Computed values

PBEsol gives a (112̄0)-oriented trigonal Al3 As1 P2 surface [P3m1] (3.9 Å thick film) a mean nearest-neighbor separation of 2.317 Å, a slab thickness d between the centres of the outermost atoms of 2.591 Å and a smallest interatomic separation of 2.294 Å.
PBEsol predicts that a (0001)-oriented dhcp Pd surface (11.3 Å thick film) has a near-Fermi-level density of states (DOS, window half-width ≈ 0.2 eV) of 2.201 states/eV per atom.
PBE gives Ge substituting for Si (next to 2 Mo, 5 Si and 3 W) in W2MoSi6 [Immm] (16.7% Ge) a near-Fermi-level density of states (DOS, window half-width ≈ 0.4 eV) of 0.156 states/eV per atom.
PBE predicts that orthorhombic F3 I1 Sn2 [Cmcm] has a theoretical E_gap of 2.24 eV.
LDA gives a sheet of NbS2 [P63/mmc] (5 layers) a work function φ of 6.37 eV.
PBEsol predicts that a (112̄0)-oriented trigonal Cd2 Hg1 Se1 Te2 surface [P3m1] (6.7 Å thick film) has an ionisation energy of 5.23 eV.
PBE predicts that a substitutional Pb impurity at the Li site in tetragonal Au1 Li1 O1 [I4/mmm] (25% Pb doping) has a c lattice constant of 4.674 Å, a ⟨dNN⟩ (dopant site, 4-fold coordination) of 2.632 Å and a ΔV_atom/V_atom of 16.15 %.
PET-OMat-S (machine-learned potential) predicts that the (100) surface of YVAl6 [I4mm] (6.0 Å film) has a surface formation energy of 1.27 J/m².
PBEsol predicts that the (100) surface of YSc2InN4 [I-4m2] (6.9 Å film) has an ionisation energy of 3.76 eV.
PET-MAD-S 1.6+D3(BJ) (machine-learned potential) predicts that neutral antisite As on the Sb sublattice in tetragonal Al4 As2 P1 Sb1 [P4̄2m] (64-atom supercell, referenced to the pure elements) has an E_f of -1.03 eV.
GFN1-xTB (tight binding) gives SnSi3C2Ge2 [P3m1] a near-Fermi-level density of states (DOS, window half-width ≈ 0.4 eV) of 0.111 states/eV per atom.
r2SCAN predicts that the (010) surface of FeB-type TiSi [Pnma] (5.5 Å film) has a near-Fermi-level density of states (DOS, window half-width ≈ 0.2 eV) of 0.481 states/eV per atom.